Calculated properties

When VNiPd₄ (space group C2/m, monoclinic) is calculated with DFT-r2SCAN, the plasma frequency is 4.31 eV, the rms Fermi velocity is 3.37 ×10⁵ m/s, the resistivity times mean free path is 10.6 ×10⁻¹⁶ Ω m², the lowest plasma frequency is 3.97 eV, the highest plasma frequency is 4.90 eV and the resistivity times mean free path along best axis is 8.48 ×10⁻¹⁶ Ω m².